Calculated properties

AlN, substitutional magnesium impurity at the aluminum site adjacent to a substitutional zirconium impurity at the aluminum site (MgAl–ZrAl), charge +1, spin 1/2, about Cs symmetry, nucleus: Al with 4 N at 1.89 to 1.90 Å, 2.85 Å from the atom with the most spin / PBEsol on HSE06 geometries / quadrupole coupling eQVzz/h of ²⁷Al: 1.53 MHz / net spin on the atom (in its Voronoi cell): -0.003 electrons
gaseous MgCp(NEt2), name: (cyclopentadienyl)(diethylamido)magnesium / G0W0@ωB97X-D3(BJ)//ωB97X-D3(BJ) (remark: not checked against measurements) / binding energy of occupied level 20 (counted from the highest, with levels of like energy grouped): 24.2 eV / binding energy of occupied level 21 (counted from the highest, with levels of like energy grouped): 26.5 eV / binding energy of occupied level 22 (counted from the highest, with levels of like energy grouped): 27.0 eV
additional potassium atom in the amorphous TeO2 matrix, charge state q = 0, arithmetic mean over cells / r2SCAN+rVV10 on r2SCAN geometries (remark: not checked against measurements; a learned potential made the glass; charge or spin leaves the guest in some cells; a lower path may be missing) / barrier to migrate 10 Å from its lowest site: 1.88 eV
otherwise H-covered Si(001)-2×1, band of the umbrella of GeH3 bonded to Si (one mode per cell) at the reacting site after the step Ge2H6(g) → GeH3* + GeH3* (at the two atoms of one dimer (bare Si and bare Sn)), 2.4 nm² cell / r2SCAN+rVV10 (remark: the product may have lower forms) / harmonic wavenumber: 782 cm-1 / harmonic wavenumber with D in place of H: 560 cm-1
wurtzite ZnO (space group P63mc), Li on Zn's site next to a vacancy of Zn, charge -1, spin 1, about C1 symmetry, nucleus: O with 3 Zn at 2.00 to 2.02 Å, 3.68 Å from the atom with the most spin / r2SCAN on HSE06 geometries (remark: in a test radical the isotropic part was over 25% off the all-electron value) / isotropic ¹⁷O hyperfine coupling a: -33.1 MHz / axial ¹⁷O hyperfine coupling b (A∥ = a + 2b): -40.0 MHz
reaction AlH2(Cp)* → AlH2* + (Cp)* on Al-terminated D023-ZrAl3(110) / harmonic transition-state theory on RPBE//rev-vdW-DF2 / log10 of the forward rate constant in s⁻¹ (200 °C): 6.9 / log10 of the forward rate constant in s⁻¹ (300 °C): 7.9 / log10 of the forward rate constant in s⁻¹ (400 °C): 8.7 / log10 of the backward rate constant in s⁻¹ (300 °C, per site at unit coverages): 10.0 / log10 of the reaction probability per collision from the gas (300 °C): 0.0
solid Zr(C11H19O4)2(NMe2)2 (C11H19O4 has SMILES CC(C)(C)OC(=O)C=C([O-])OC(C)(C)C), molecular crystal, P-1 symmetry, primitive-cell Z = 4, hypothetical structure with the Ti analogue as template / rev-vdW-DF2 (remark: this method missed its lab check on differences between like compounds; this functional's sublimation energies depend on the pseudopotentials) / static sublimation energy (no vibrations): 142.8 kJ/mol / sublimation enthalpy at 298 K (estimated as the static energy minus 2RT): 137.8 kJ/mol / energy to separate the crystal into unrelaxed molecules: 149.7 kJ/mol / energy change of a free molecule on relaxing from its shape in the crystal: -7.0 kJ/mol
an extra Ni atom in amorphous Y2Si2O7, charge +1, mean over cells / r2SCAN+rVV10 on r2SCAN geometries (remark: not checked against measurements; a learned potential made the glass) / barrier to migrate 10 Å from its lowest site: 1.57 eV
F-doped amorphous Ga-Zn-O (one F_O, Ga:Zn = 2:1) / DFT (r2SCAN) (remark: a learned potential made the glass; not checked against measurements) / standard deviation over sites of the Fermi level, counted upwards from the conduction band minimum, at which the ion takes two electrons and parts into a neutral O vacancy and a distant ion (charge +1): 0.19 eV
surface reaction NH* + O* → OH* + N* on the Ir(100) surface / harmonic transition-state theory on rev-vdW-DF2 (remark: this method missed its lab check on barriers) / log10 of the forward rate constant in s⁻¹ (200 °C, per site at unit coverages): 8.6 / log10 of the forward rate constant in s⁻¹ (300 °C, per site at unit coverages): 9.3 / log10 of the forward rate constant in s⁻¹ (400 °C, per site at unit coverages): 9.8 / log10 of the backward rate constant in s⁻¹ (300 °C, per site at unit coverages): 11.0
reaction AlCl3* → AlCl2* + Cl* on Al-terminated Al3Ti(110) precovered with 3.6 CH3CH(CH3)O per nm², slab area 1.4 × 10⁻¹⁴ cm² per cell / harmonic transition-state theory on r2SCAN+rVV10//rev-vdW-DF2 (remark: the same calculation in rev-vdW-DF2 missed its lab check on clean surfaces' barriers; the layer rearranges into a higher form than its reference, and a lower one may exist; no saddle was found on the path; may be too fast, as any rise to the separated fragments isn't counted) / log10 of the reaction probability per collision from the gas (300 °C, if the layer doesn't block it): 0.0
2H-MoS2 (space group P6_3/mmc), substitutional nitrogen impurity at the sulfur site adjacent to a substitutional titanium impurity at the molybdenum site (NS–TiMo), 2H polytype, at the measured lattice, charge -1, atom: Ti with 1 N at 1.97 Å and 5 S at 2.43 to 2.49 Å, part of the defect / PBEsol ΔSCF on r2SCAN geometries (remark: such values missed their lab check, which had only other elements) / core-level Ti 2p binding-energy shift (relative to Ti on Mo's site at charge -2): 0.61 eV
amorphous phase of ZrSiO4, one H2 molecule, at one cell's bottleneck, in a ring of 5 Zr, 4 Si and 9 O atoms, centred 2.04 Å from the nearest atom of the undisturbed glass, closest contact H to O 2.17 Å / transition-state theory on r2SCAN+rVV10 (remark: not checked against measurements; a learned potential made the glass; uncertain by an order of magnitude or more; a real film may be far more permeable) / log10 of the permeability in mol/(m s Pa) (that cell's, dilute gas, 25 °C): -26.6 / log10 of the permeability in mol/(m s Pa) (that cell's, dilute gas, 200 °C): -21.7 / log10 of the permeability in mol/(m s Pa) (that cell's, dilute gas, 400 °C): -19.2 / log10 of the permeability in mol/(m s Pa) (that cell's, dilute gas, 900 °C): -16.6
reaction Mo(PhEt)2* → Mo(cyclo[C(CHCH3)CHCHCHCHCH])(PhEt)* + H* on Mo(110) precovered with 4.6 NH per nm², 1.75 nm² cell, PhEt: ethylbenzene / rev-vdW-DF2 (remark: this method missed its lab check on clean surfaces' barriers; the barrier may be far too high, as the path may not begin at the reactant's lowest pose) / activation barrier from the adsorbed reactant: 0.41 eV
P penetration TS at TiSi(210) (Si/Ti-terminated), axes b < c < a, 1.0 P atoms/nm², between its most stable site up to 2.15 Å deep and that 2.15 to 4.3 Å deep / rev-vdW-DF2 (remark: the saddle leads to a state with a displaced host atom) / height of P above the clean surface's top atoms: -3.69 Å / distance from P to the nearest Ti: 2.23 Å / distance from P to the nearest Si: 2.39 Å / Bader charge of P: -1.27 e
In-Zn-O in the amorphous phase (In:Zn at. ratio 1:2), In atom (with a share of the trapped electrons; neighbours O at 2.21, 2.24, 2.31 and 2.33 Å; nearest metal In at 3.16 Å; 3.2 Å from the defect) at interstitial H (charge -1; as a hydroxyl; nearest metals Zn at 2.2 Å, Zn at 2.4 Å, Zn at 2.5 Å, Zn at 2.5 Å and Zn at 2.6 Å) / DFT (r2SCAN) (remark: a learned potential made the glass; it may ionize in a larger cell; metals trap two of the electrons, and in HSE06 such forms are almost never as stable as charge +1; includes a lasting rearrangement of the glass) / gain of s electrons in the atom's sphere (relative to the same atom without the defect): 0.20
(001) silicon with Hf0.5Zr0.5O2 over an interlayer of SiO2, Hf atom (bonded to 5 O at 1.89 to 2.17 Å; 2.9 Å from the defect's centre; 2.8 Å into the amorphous Hf0.5Zr0.5O2 from the SiO2/Hf0.5Zr0.5O2 interface nearest the channel's lower face) at interstitial H (charge +1; 4.9 Å into the amorphous Hf0.5Zr0.5O2 from the SiO2/Hf0.5Zr0.5O2 interface nearest the channel's upper face) in a stack / HSE06 ΔSCF (remark: atoms' shifts narrowly missed their lab check; one small model of the interface; without the defect, a final state kept from drawing electrons into an empty level; a final state kept from drawing electrons into an empty level; the frozen core made Hf's shifts 21% too large in test molecules) / core-level Hf 4f binding-energy shift (relative to the same atom without the defect): 0.16 eV
ScAl (space group Pm-3m), Ta on Sc's site, rich limits set by the pure elements or spontaneous vacancies, ignoring other compounds / DFT (r2SCAN) (remark: not checked against measurements) / solution energy (Sc-rich, Ta from bulk Ta): 1.41 eV / solution energy (Al-rich, Ta from bulk Ta): 0.43 eV
cubic In2O3, substitutional magnesium impurity at the indium site adjacent to a substitutional magnesium impurity at the indium site (MgIn–MgIn), charge -1, spin 1/2, on the In site with 6 O at a mean 2.18 Å and the In site with 6 O at a mean 2.19 Å, about C1 symmetry, nucleus: In with 6 O at 2.14 to 2.24 Å, 4.69 Å from the atom with the most spin / DD-PBE0 on HSE06 geometries (remark: this charge is never the stable one) / quadrupole coupling eQVzz/h of ¹¹⁵In: -84.5 MHz / net spin on the atom (in its Voronoi cell): 0.001 electrons
hydrogen interstitial defect in a-In-Zn-O, In/Zn = 1/5 / HSE06 (relaxed in HSE06) (remark: a learned potential made the glass; not checked against measurements; the RPA puts such levels lower in energy; some of its traps are shallow in r2SCAN, and may ionise in a larger cell) / standard deviation over sites of the transition level (+1/-1): 0.19 eV / standard deviation over sites of the transition level (+1/-1, after any downhill hop at each charge): 0.23 eV
monoclinic HfO2 (space group P21/c), C on O's site next to Zr on Hf's site, charge -1, spin 1/2, on the O site with 4 Hf at a mean 2.20 Å, about C1 symmetry, nucleus: Zr with 6 O at 2.06 to 2.30 Å and 1 C at 2.18 Å, part of the defect, 2.18 Å from the atom with the most spin / hybrid DFT (HSE06) (remark: this charge is never the stable one; the isotropic part lacks core polarization) / axial ⁹¹Zr hyperfine coupling b (A∥ = a + 2b): -8.42 MHz
amorphous phase of In-Ga-Zn-O with 3:1:1 cation stoichiometry, O atom (bonded to 3 In and 1 Zn; 2.79 Å from the defect) at an O vacancy with one H 2.9 Å away (charge -1; as H on metal; the missing O was bonded to 2 In, 1 Ga and 1 Zn; the metals nearest to the vacant site are In at 1.4 Å, Ga at 1.7 Å, In at 2.5 Å, Zn at 2.5 Å and In at 3.6 Å) / DFT (r2SCAN) (remark: such values missed their lab check; a learned potential made the glass; metals trap two of the electrons, and in HSE06 such forms are almost never as stable as charge +1) / quadrupole coupling C_Q of ¹⁷O: 2.87 MHz / field-gradient asymmetry η: 0.42
gas-phase ion-pair formation e⁻ + Hf(OMe)4(PMe3) → Hf(OMe)4⁻ + PMe3⁺ + e⁻ / PBE0-D3(BJ)//ωB97X-D3(BJ) (remark: not checked against measurements) / thermochemical threshold energy at 0 K: 8.81 eV
α-quartz O2Si (space group P3_221), substitutional hafnium impurity at the silicon site adjacent to a copper interstitial (Hf_Si–Cu_i), charge 0, spin 1/2, about C1 symmetry, nucleus: O with 2 Si at 1.63 to 1.64 Å and 1 Cu at 2.14 Å, 2.14 Å from the atom with the most spin / hybrid DFT (HSE06) (remark: this charge is never the stable one) / net p spin on the atom (in its PAW sphere): 0.009 electrons